1. tetragonal TaMo4 (#139), neutral O interstitial defect (O_{i}), 25 atoms/cell: DFT-HSE06 density of electronic states g(E) within roughly 0.4 eV on either side of the Fermi level 0.376 states/eV per atom
2. hexagonal WC (P-6m2), Mg substituting for W, 4.17% Mg: DFT-r2SCAN density of electronic states g(E) within roughly 0.4 eV on either side of the Fermi level 0.234 states/eV per atom
3. tetragonal PtAu2Cu4 (#139), Ag-on-Pt substitution (AgPt), substituted fraction x = 1/4: r2SCAN+SOC density of electronic states g(E) within roughly 0.4 eV on either side of the Fermi level 0.311 states/eV per atom
4. monoclinic RhAu2Bi4 (#12), neutral Au on the Rh site (AuRh), 28 atoms/cell: DFT-r2SCAN density of electronic states g(E) within roughly 0.4 eV on either side of the Fermi level 0.444 states/eV per atom
5. A15 Nb3Ir, Ge-on-Nb substitution (GeNb), substituted fraction x = 1/24: DFT-r2SCAN density of electronic states g(E) within roughly 0.4 eV on either side of the Fermi level 0.661 states/eV per atom
6. monoclinic CrPt4 (#12), Zn-on-Pt substitution (ZnPt) (site 1 of 2), substituted fraction x = 1/24: DFT-r2SCAN density of electronic states g(E) within roughly 0.4 eV on either side of the Fermi level 1.019 states/eV per atom, spin polarisation of the electronic states near the Fermi level 0.37 %, net spin magnetisation per cell 0.516 μ_B, maximum spin magnetic moment on a single atom 3.174 μ_B
7. monoclinic NbVMo3 (#15), Fe-on-Mo substitution (Fe_{Mo}) (next to 7 Mo, 6 Nb and 1 V), substituted fraction x = 1/18: DFT-PBEsol density of electronic states g(E) within roughly 0.4 eV on either side of the Fermi level 0.639 states/eV per atom
8. tetragonal V3W (#123): r2SCAN+SOC density of electronic states g(E) within roughly 0.4 eV on either side of the Fermi level 1.303 states/eV per atom
9. CaNiCN (P4/nmm), B substituting for N, 1 in 8: DFT-HSE06 density of electronic states g(E) within roughly 0.4 eV on either side of the Fermi level 0.220 states/eV per atom
10. cubic Fe3Ge (#221), Sb-on-Ge substitution (SbGe), substituted fraction x = 1/8: N12 density of electronic states g(E) within roughly 0.4 eV on either side of the Fermi level 1.025 states/eV per atom, spin polarisation of the electronic states near the Fermi level -54.85 %, maximum spin magnetic moment on a single atom 2.079 μ_B
11. tetragonal Ag5Cu3 (#115), neutral vacant Ag site (VAg) (site 2 of 4), 32 atoms/cell: DFT-PBEsol density of electronic states g(E) within roughly 0.4 eV on either side of the Fermi level 0.291 states/eV per atom
12. IrGa4Al (I4/mcm): SOGGA density of electronic states g(E) within roughly 0.4 eV on either side of the Fermi level 0.389 states/eV per atom
13. hexagonal Nb4WC2N3 (#187): r2SCAN+SOC density of electronic states g(E) within roughly 0.4 eV on either side of the Fermi level 0.313 states/eV per atom
14. YCu2Sb2S2O4 (I4/mmm): HSE06+D3(BJ) density of electronic states g(E) within roughly 0.4 eV on either side of the Fermi level 0.199 states/eV per atom
15. tetragonal Au8Ge (#139): DFT-PBEsol density of electronic states g(E) within roughly 0.4 eV on either side of the Fermi level 0.347 states/eV per atom
16. tetragonal Sc5In2Al (#139): DFT-HSE06 density of electronic states g(E) within roughly 0.4 eV on either side of the Fermi level 0.753 states/eV per atom
17. D019 MoCo3: AM05 density of electronic states g(E) within roughly 0.4 eV on either side of the Fermi level 0.983 states/eV per atom, spin polarisation of the electronic states near the Fermi level -3.55 %, maximum spin magnetic moment on a single atom 0.340 μ_B
18. tetragonal ZrPd5As (#123), Mo-on-Zr substitution (MoZr), substituted fraction x = 1/4: DFT-r2SCAN density of electronic states g(E) within roughly 0.4 eV on either side of the Fermi level 0.413 states/eV per atom, spin polarisation of the electronic states near the Fermi level 15.69 %, net spin magnetisation per cell 2.609 μ_B, maximum spin magnetic moment on a single atom 1.972 μ_B
19. rhombohedral AgInSeTe (#160): BEEF-vdW density of electronic states g(E) within roughly 0.4 eV on either side of the Fermi level 0.281 states/eV per atom
20. monoclinic Y3Ir7B2 (#12), neutral vacant Ir site (VIr) (6-fold site), 36 atoms/cell: r2SCAN+SOC density of electronic states g(E) within roughly 0.4 eV on either side of the Fermi level 0.691 states/eV per atom
21. monoclinic Ir3RhSi4 (#6), Ge-on-Si substitution (GeSi) (site 3 of 4), substituted fraction x = 1/16: DFT-PBEsol density of electronic states g(E) within roughly 0.4 eV on either side of the Fermi level 0.356 states/eV per atom
22. ScTiPd6 (P4/mmm): BEEF-vdW (remark: doubtful) density of electronic states g(E) within roughly 0.4 eV on either side of the Fermi level 0.533 states/eV per atom
23. orthorhombic Ti5VC3 (#65), Hf-on-vanadium substitution (Hf_{V}), substituted fraction x = 1/4: DFT-HSE06 density of electronic states g(E) within roughly 0.4 eV on either side of the Fermi level 0.428 states/eV per atom
24. orthorhombic LaPd2ZnHg (#22): DFT-PBEsol density of electronic states g(E) within roughly 0.4 eV on either side of the Fermi level 0.506 states/eV per atom, G_VRH 17.17 GPa, Hill-averaged Young's modulus 48.61 GPa, energy relative to the composition-weighted average of LaPd2Zn2 and LaPd2Hg2 in their I4/mmm forms 14.73 meV atom⁻¹, VRH Poisson's ratio 0.416, polycrystalline longitudinal elastic wave velocity vl 3.424 km s⁻¹
25. cubic Ag4BiSb (#216), Ge-on-Bi substitution (GeBi), substituted fraction x = 1/4: DFT (LDA) density of electronic states g(E) within roughly 0.4 eV on either side of the Fermi level 0.399 states/eV per atom
26. orthorhombic LaIr2GeP (#67), Pb-on-Ge substitution (PbGe), substituted fraction x = 1/6: optB86b-vdW density of electronic states g(E) within roughly 0.4 eV on either side of the Fermi level 0.569 states/eV per atom
27. tetragonal ZrIr2Pd (#123), W-on-Zr substitution (WZr), substituted fraction x = 1/8: DFT-PBEsol density of electronic states g(E) within roughly 0.4 eV on either side of the Fermi level 0.652 states/eV per atom
28. trigonal HfZrTi4N6 (#156), neutral N self-interstitial (N_{i}), 48 atoms/cell: MS-PBEl density of electronic states g(E) within roughly 0.4 eV on either side of the Fermi level 0.361 states/eV per atom
29. orthorhombic Ba2Pt3PdGa4 (#21), Ge-on-Ga substitution (GeGa) (site 3 of 3), substituted fraction x = 1/12: N12 density of electronic states g(E) within roughly 0.4 eV on either side of the Fermi level 0.545 states/eV per atom
30. cubic Nb6PtAl (#200), Ge-on-Al substitution (GeAl), substituted fraction x = 1/4: DFT-PBEsol density of electronic states g(E) within roughly 0.4 eV on either side of the Fermi level 1.153 states/eV per atom
31. monoclinic ordered Ta0.8Nb0.2N (#8), vanadium-on-Ta substitution (site 3 of 4), substituted fraction x = 1/12: DFT-r2SCAN density of electronic states g(E) within roughly 0.4 eV on either side of the Fermi level 0.065 states/eV per atom
32. cubic Laves phase TiCo2, Ge-on-Ti substitution (GeTi), x_Ge = 25%: DFT-PBEsol density of electronic states g(E) within roughly 0.4 eV on either side of the Fermi level 1.384 states/eV per atom